zirconium ditelluride [P-3m1] was studied in PBE+D3(BJ), where its lattice constant a equals 3.877 angstrom and its unit-cell parameter c equals 6.540 angstrom. As measured, it has a = 3.952, c = 6.66 Å (hexagonal).